Computed values

Task: estimate the GGA-PBE result for CaPd2P2 (I4/mmm) (remark: doubtful: it includes the strain energy of another functional's geometry).
Answer: formation enthalpy -0.9 eV/atom